DFT results

When Sr2Fe4GeP3 [Amm2] is calculated with DFT-PBEsol, the electronic DOS in a window of about ±0.2 eV centered on the Fermi energy is 0.508 states/eV per atom.

When intermetallic La2Cu2PbSn [P-6m2, #187] ((0001)-plane biaxial strain: -0.8%) is calculated with DFT-PBEsol, the electronic DOS in a window of about ±0.2 eV centered on the Fermi energy is 0.331 states/eV per atom, the elastic strain energy is 1.495 meV per atom and the ⟨σ∥⟩ (tension positive) is -1.221 GPa.

We ran HSEsol on intermetallic Ta2Mo3 [I4/mmm, #139] and found that its electronic DOS in a window of about ±0.2 eV centered on the Fermi energy is 0.466 states/eV per atom, its isotropic shear modulus μ (Hill approximation) is 101.2 GPa, its VRH Young's modulus is 269.4 GPa, its elastic stiffness coefficient c11 is 479.9 GPa, its elastic stiffness coefficient c12 is 150.0 GPa and its elastic stiffness coefficient c13 is 166.5 GPa.

When Al2CuPt2CoMo2 [P-4m2, #115] (using the Ti2CoPt2CuAl2 cell parameters) is calculated with DFT-PBEsol, the electronic DOS in a window of about ±0.2 eV centered on the Fermi energy is 1.121 states/eV per atom, the electron spin polarization in an energy window around EF is -12.84 % and the largest atomic spin magnetic moment is 0.980 μB.

We ran r2SCAN-L on SnHf2S4Te2 [P3m1, #156] ((0001)-plane biaxial strain: -1.6%) and found that its electronic DOS in a window of about ±0.2 eV centered on the Fermi energy is 0.238 states/eV per atom.

We ran r2SCAN+SOC on molybdenum phosphide (MoP2) [C2/m, #12] (+1.2% uniaxial deformation along [001]) and found that its electronic DOS in a window of about ±0.2 eV centered on the Fermi energy is 0.205 states/eV per atom, its elastic strain energy is 1.987 meV per atom and its uniaxial tensile stress (negative in compression) is 3.905 GPa.

When plutonium silicide (Pu3Si2) [P4/mbm, #127] is calculated with DFT (LDA), the electronic DOS in a window of about ±0.2 eV centered on the Fermi energy is 3.712 states/eV per atom, the electron spin polarization in an energy window around EF is 76.42 % and the largest atomic spin magnetic moment is 4.824 μB.

We ran AM05 on Ag3Ge [P63/mmc] and found that its electronic DOS in a window of about ±0.2 eV centered on the Fermi energy is 0.273 states/eV per atom.